DFT results

NiIrF$_{6}$ [P$\bar{3}$1c] | hybrid DFT (HSE06) | calculated smallest direct band-gap energy E$_{g}$,dir: 2.03 eV
monoclinic CsAsP2Se7 [C2] | hybrid DFT (HSE06) | calculated smallest direct band-gap energy E$_{g}$,dir: 2.30 eV | calculated band gap with SOC: 1.96 eV
Tl3NdTm2Se6 [C2/m] | hybrid DFT (HSE06) (remark: 4f levels left out) | calculated smallest direct band-gap energy E$_{g}$,dir: 2.03 eV | calculated band gap with SOC: 1.63 eV | calculated direct gap E$_{g}$,dir with spin-orbit coupling included: 1.86 eV
EuCuP$_{2}$O$_{7}$ [P$\bar{1}$] | hybrid DFT (HSE06) | calculated smallest direct band-gap energy E$_{g}$,dir: 0.17 eV
Ruddlesden-Popper La$_{2}$CoO$_{4}$ [I4/mmm] | hybrid DFT (HSE06) | calculated smallest direct band-gap energy E$_{g}$,dir: 2.21 eV
LiSr$_{2}$TaN$_{3}$F [Pbca] | hybrid DFT (HSE06) | calculated smallest direct band-gap energy E$_{g}$,dir: 4.12 eV | calculated band gap with SOC: 4.09 eV | calculated direct gap E$_{g}$,dir with spin-orbit coupling included: 4.10 eV
palladium dinitrate [P2$_{1}$/c] | GW (G0W0 from r2SCAN) | calculated smallest direct band-gap energy E$_{g}$,dir: 3.84 eV | renormalisation factor Z at the valence-band maximum: 0.72 | quasiparticle residue at the bottom of the conduction band: 0.72 | calculated band gap with SOC: 3.83 eV | calculated direct gap E$_{g}$,dir with spin-orbit coupling included: 3.83 eV
CaMn$_{6}$As$_{4}$ [P$\bar{6}$m2] | hybrid DFT (HSE06) | calculated smallest direct band-gap energy E$_{g}$,dir: 0.56 eV
BiAsO4 [Cmcm] | hybrid DFT (HSE06) | calculated smallest direct band-gap energy E$_{g}$,dir: 4.98 eV | calculated band gap with SOC: 4.23 eV | calculated direct gap E$_{g}$,dir with spin-orbit coupling included: 4.33 eV
ZnNi$_{4}$O$_{5}$ [C2/m] | GW (G0W0 from r2SCAN) | calculated smallest direct band-gap energy E$_{g}$,dir: 3.43 eV | calculated band gap with SOC: 3.34 eV | renormalisation factor Z at the valence-band maximum: 0.71 | quasiparticle residue at the bottom of the conduction band: 0.78
monoclinic UPb2KCl8 [P2/m] | hybrid DFT (HSE06) | calculated smallest direct band-gap energy E$_{g}$,dir: 2.15 eV
CsHgPuSe$_{3}$ [Cmcm] | hybrid DFT (HSE06) | calculated smallest direct band-gap energy E$_{g}$,dir: 1.81 eV